First-principles data

LuZnGa5 (P4/mmm) by HSE06 => theoretical band gap 0.00 eV